Calculated properties

formula, space group, functional, remark, result
Lu2MnCo3, R-3m, r²SCAN, -, net spin moment 1.12 Bohr magnetons per atom
SrSn3, "R-3m, No. 166", r²SCAN, -, average volume per atom 29.7 Å³/atom
CoRh5As3, "Amm2, No. 38", "the learned potential PET-OMATPES, at its own relaxed structure and not DFT's", -, "MLIP-relaxed volume 14.21 Å³/atom; ML-potential energy of formation for structures optimised with the same potential -0.355 eV/atom; ML-potential decomposition energy (negative if stable, all structures relaxed with the same potential) 121 meV atom⁻¹"
CsTaS3, "Pna21, No. 33", r2SCAN+rVV10, -, density 4.91 g/cm³; atomization energy per atom 5.04 eV/atom
KGaTe2, "I4/mcm, No. 140", r2SCAN+rVV10, -, formation energy from the elements -0.84 eV/atom
BaCrBr4, "I4/mcm, No. 140", r2SCAN+rVV10, -, net spin moment 0.00 Bohr magnetons per atom
Fe9Rh3Ir4, "Pm-3m, No. 221", r²SCAN, -, net spin moment 2.26 Bohr magnetons per atom
Ra2CdWO6, "I-42m, No. 121", r2SCANh, -, net spin moment 0.00 Bohr magnetons per atom
CrNpS3, "Pnma, No. 62", r²SCAN, -, net spin moment 0.00 Bohr magnetons per atom
Ag3Mg2F7, I4/mmm, r²SCAN, -, formation energy from the elements -2.48 eV/atom
Fe3(PO4)2F2, "C2, No. 5", a study of an altermagnet's splitting in HSE06 (with r2SCAN+U's k-mesh correction), from a coarse k-mesh, average altermagnetic spin splitting (HSE06) 0.095 eV
NbSe2Cl2, "C2/m, No. 12", r2SCAN+rVV10, -, net spin moment 0.00 Bohr magnetons per atom